Simulation summary

| Formula | Theory | Remark | Thermodynamic threshold (T = 0 K) [eV] |
|---|---|---|---|
| TaClBr2 + Cl⁻ channel of DEA to gaseous TaCl2Br2 | PBE0-D3(BJ)//ωB97X-D3(BJ) | not checked against measurements; a ground state's spin is unsure | 0.94 |
| dissociative ionization of gaseous Rh(CO)(N2) to Rh(N2)⁺ + CO + 2e⁻ by electron impact | B2GP-PLYP-D3(BJ)//ωB97X-D3(BJ) | not checked against measurements | 9.67 |